Simulation summary

HfAgCuIn (1 1 0) surface (space group F-43m), d_slab = 9.2 Å; GGA-PBEsol; calculated band gap 0.00 eV
MgFe6Ge4 (space group R-3m); MACE-MPA-0 (machine-learned potential); G_Hill 41.05 GPa; Young's modulus (Voigt–Reuss–Hill average) 110.4 GPa; C11 198.9 GPa; C12 107.2 GPa; C13 60.76 GPa; C33 215.2 GPa
Ti3SiO8 (space group P2/m), substitutional palladium impurity at the silicon site, substituted fraction x = 1/4; HSE (remark: doubtful: it includes the strain energy of another functional's geometry); ΔE_sub 6.76 eV
RhAsS (0 1 0) surface (space group Pca21), d_slab = 5.8 Å; HISS; calculated minimum vertical band gap 1.184 eV